First-principles data

r2SCAN+rVV10 predicts that antipolar orthorhombic Pbca HfO₂ with a barium cation fraction of 3.12% and a compensating oxygen-vacancy concentration of 1.56% of O sites (coherent with the (001) plane of the polar phase at 0% biaxial strain, in its own most stable orientation, one SQS supercell (Hf₃₁BaO₆₃)) has a mean Bader charge of Ba of 1.54 e, a mean Bader charge of Hf of 2.73 e and a mean Bader charge of O of -1.37 e.
r2SCAN+rVV10 predicts that P42/nmc tetragonal Hf₀.₅Zr₀.₅O₂, Ba on 3.12% of cation sites, compensating O vacancies on 1.56% of O sites (coherent with the (111) plane of the polar phase at -2% biaxial strain, in its own most stable orientation, one SQS supercell (Zr₁₆Hf₁₅BaO₆₃)) (remark: the tetragonal cell is distorted, and is tetragonal only on average) has a mean Bader charge of Ba of 1.53 e, a mean Bader charge of Hf of 2.72 e, a mean Bader charge of Zr of 2.69 e and a mean Bader charge of O of -1.36 e.
r2SCAN+rVV10 gives Pca2₁ ZrO₂ with 3.12% Ba on cation sites, compensated by vacancies on 1.56% of O sites (coherent with the (111) plane of the polar phase at +2% biaxial strain, in its own most stable orientation, one SQS supercell (Zr₃₁BaO₆₃)) a mean Bader charge of Ba of 1.54 e, a mean Bader charge of Zr of 2.69 e and a mean Bader charge of O of -1.35 e.